r2SCAN-D4/SMD//B3LYP-D4 gives the reaction of H$_3$PO$_4$ with Ge(OGeH$_3$)(OH)$_2$–OGeH$_3$ (model compound for GeO$_2$) that cleaves the Ge–O linkage in aqueous solution (3 extra explicit H2O, [etchant] = 1 M, associative pathway) (remark: this method missed its lab check; the change with temperature is unreliable) a lg(k/s⁻¹) per bond from Eyring theory at 80 °C and c(etchant) = 1 mol/L of 7.5 and a lg(k/s⁻¹) per bond from Eyring theory at 160 °C and c(etchant) = 1 mol/L of 6.4.
rev-vdW-DF2 gives the reaction Hf(NH3)Cp2Cl2* → Hf(NH2)Cp2Cl2* + H* on Hf/N-terminated HfN(100) (remark: this method missed its lab check; the barrier may be far too high, as the path may not begin at the reactant's lowest pose; only an estimate, as no saddle converged) an activation energy (E$_a$) relative to the adsorbed reactant state of 0.49 eV.